compound; symmetry; system; theory; result
tetragonal Bi1 Ca1 In2; #123; neutral Ca on the Bi site (Ca_{Bi}), relative to the pure elements, supercell of 32 atoms; r2SCAN+D3(BJ); ΔE_f 0.2 eV
TaW3S5Se3; Cm; neutral Se-on-W antisite (site 2 of 3), 24-atom cell; DFT-LDA; electronic density of states near the Fermi level (within about 0.4 eV) 0.190 states/eV per atom
TaW7; P-4m2; Zr substituting for Ta, 1 in 4; DFT (PBEsol); substitutional energy 0.7 eV
tetragonal As2 Ba1 Fe1 Rh1 (100) surface; #119; 7.9 Å slab; WC; net magnetic moment μ 0.3 μ_B/atom